When tetragonal Be2 Mg1 Se4 Zn1 (No. 111) is calculated with PET-OMat-S (machine-learned potential), the shear modulus (VRH average) is 30.73 GPa, the Young's modulus (Voigt–Reuss–Hill average) is 78.70 GPa, the C$_{11}$ is 85.87 GPa, the C$_{12}$ is 43.72 GPa, the C$_{13}$ is 45.66 GPa and the C$_{33}$ is 96.80 GPa. We ran Stillinger-Weber (force field) on CdZn7S4Se4 (P3m1) and found that its shear modulus (VRH average) is 32.83 GPa, its Young's modulus (Voigt–Reuss–Hill average) is 86.35 GPa, its C$_{11}$ is 119.1 GPa, its C$_{12}$ is 56.46 GPa, its C$_{13}$ is 53.79 GPa and its C$_{33}$ is 135.2 GPa. We ran PET-OMAD-S (machine-learned potential) on tetragonal O1 P1 Sc1 Zn1 (No. 129) and found that its shear modulus (VRH average) is 28.08 GPa, its Young's modulus (Voigt–Reuss–Hill average) is 76.35 GPa, its C$_{11}$ is 214.4 GPa, its C$_{12}$ is 56.63 GPa, its C$_{13}$ is 38.20 GPa and its C$_{33}$ is 140.6 GPa. We ran SevenNet-0 (machine-learned potential) on trigonal Hf3 O2 S2 Sc1 (No. 156) (remark: doubtful: it relaxed to a cell whose proportions differ from the given one's by over 8%) and found that its shear modulus (VRH average) is 51.71 GPa, its Young's modulus (Voigt–Reuss–Hill average) is 140.7 GPa, its C$_{11}$ is 233.8 GPa, its C$_{12}$ is 108.6 GPa, its C$_{13}$ is 151.1 GPa and its C$_{33}$ is 238.2 GPa. We ran PET-MAD-S 1.6 (machine-learned potential) on monoclinic Au1 Br3 Cl1 K1 Rb1 (No. 6) and found that its shear modulus (VRH average) is 7.57 GPa, its Young's modulus (Voigt–Reuss–Hill average) is 18.97 GPa, its highest Gamma-point phonon wavenumber of the calculated cell is 230.1 1/cm, its enthalpy of mixing ΔH$_{mix}$ from the Amm2 end members Rb$_2$AuBr$_3$Cl and K$_2$AuBr$_3$Cl is 0.881 meV/atom, its Poisson's ratio from the Hill-averaged bulk and shear moduli is 0.254 and its longitudinal sound velocity v$_l$ (polycrystalline) is 2.364 km/s. When rhombohedral Pd3 Sc2 Sn2 (No. 160) is calculated with PET-OMAD-S (machine-learned potential), the shear modulus (VRH average) is 34.57 GPa, the Young's modulus (Voigt–Reuss–Hill average) is 93.99 GPa, the C$_{11}$ is 171.0 GPa, the C$_{12}$ is 98.87 GPa, the C$_{13}$ is 72.06 GPa and the C$_{33}$ is 176.3 GPa. We ran SOGGA on tetragonal Ga2 Mg1 S4 (No. 111) and found that its shear modulus (VRH average) is 22.49 GPa, its Young's modulus (Voigt–Reuss–Hill average) is 58.37 GPa, its C$_{11}$ is 73.14 GPa, its C$_{12}$ is 55.51 GPa and its C$_{13}$ is 31.34 GPa. When β-Co$_2$As$_2$O$_7$ (No. 12) is calculated with SevenNet-0 (machine-learned potential) (remark: doubtful: the cell is unstable against strain in DFT), the shear modulus (VRH average) is 28.14 GPa, the Young's modulus (Voigt–Reuss–Hill average) is 76.05 GPa, the Poisson's ratio from the Hill-averaged bulk and shear moduli is 0.351, the longitudinal sound velocity v$_l$ (polycrystalline) is 5.155 km/s, the transverse sound velocity v$_t$ of the polycrystalline aggregate is 2.467 km/s and the θ$_D$^el is 356.9 K. When tetragonal B1 In1 N2 (No. 122) is calculated with PET-MAD-S 1.6+D3(BJ) (machine-learned potential), the shear modulus (VRH average) is 130.6 GPa, the Young's modulus (Voigt–Reuss–Hill average) is 333.8 GPa, the C$_{11}$ is 464.7 GPa, the C$_{12}$ is 176.9 GPa, the C$_{13}$ is 201.6 GPa and the C$_{33}$ is 259.5 GPa. We ran rVV10 on monoclinic Ga4 In2 S3 Se2 Te1 (No. 8) and found that its shear modulus (VRH average) is 12.16 GPa, its Young's modulus (Voigt–Reuss–Hill average) is 31.60 GPa, its highest Gamma-point phonon wavenumber of the calculated cell is 310.2 1/cm, its enthalpy of mixing ΔH$_{mix}$ from the Cm end members InGa$_2$Te$_2$Se and InGa$_2$S$_2$Se is 4.510 meV/atom, its Poisson's ratio from the Hill-averaged bulk and shear moduli is 0.300 and its m$_h$* (harmonic average over directions) is 0.540 m_e. We ran MACE-MPA-0 (machine-learned potential) on hexagonal In1 Ni1 Ti1 (No. 189) and found that its shear modulus (VRH average) is 43.33 GPa, its Young's modulus (Voigt–Reuss–Hill average) is 116.9 GPa, its C$_{11}$ is 186.4 GPa, its C$_{12}$ is 116.0 GPa, its C$_{13}$ is 106.6 GPa and its C$_{33}$ is 144.8 GPa. We ran SevenNet-l3i5 (machine-learned potential) on monoclinic Si4 Ti3 Zr1 (No. 6) and found that its shear modulus (VRH average) is 79.77 GPa, its Young's modulus (Voigt–Reuss–Hill average) is 202.7 GPa, its Poisson's ratio from the Hill-averaged bulk and shear moduli is 0.270, its longitudinal sound velocity v$_l$ (polycrystalline) is 7.439 km/s, its transverse sound velocity v$_t$ of the polycrystalline aggregate is 4.174 km/s and its θ$_D$^el is 551.9 K. When orthorhombic Mo3 Nb2 Ta1 (No. 38) is calculated with PET-MAD-S 1.6 (machine-learned potential), the shear modulus (VRH average) is 66.05 GPa, the Young's modulus (Voigt–Reuss–Hill average) is 173.4 GPa, the Poisson's ratio from the Hill-averaged bulk and shear moduli is 0.313, the longitudinal sound velocity v$_l$ (polycrystalline) is 4.747 km/s, the transverse sound velocity v$_t$ of the polycrystalline aggregate is 2.477 km/s and the θ$_D$^el is 321.9 K. We ran PET-MAD-S 1.6+D3(BJ) (machine-learned potential) on rhombohedral Cd7 S2 Se3 Te2 (No. 160) and found that its shear modulus (VRH average) is 15.03 GPa, its Young's modulus (Voigt–Reuss–Hill average) is 40.93 GPa, its C$_{11}$ is 73.61 GPa, its C$_{12}$ is 38.37 GPa, its C$_{13}$ is 35.18 GPa and its C$_{33}$ is 80.07 GPa. We ran PBEsol on rhombohedral Cd2 Se1 Te3 Zn2 (No. 160) and found that its shear modulus (VRH average) is 17.47 GPa, its Young's modulus (Voigt–Reuss–Hill average) is 46.55 GPa, its C$_{11}$ is 70.90 GPa, its C$_{12}$ is 32.72 GPa and its C$_{13}$ is 31.23 GPa. We ran GFN1-xTB (tight binding) on trigonal Al5 As5 Ga1 N1 (No. 156) (remark: doubtful: the cell is unstable against strain in DFT) and found that its shear modulus (VRH average) is 24.21 GPa, its Young's modulus (Voigt–Reuss–Hill average) is 65.00 GPa, its C$_{11}$ is 102.3 GPa, its C$_{12}$ is 60.64 GPa, its C$_{13}$ is 40.54 GPa and its C$_{33}$ is 131.8 GPa.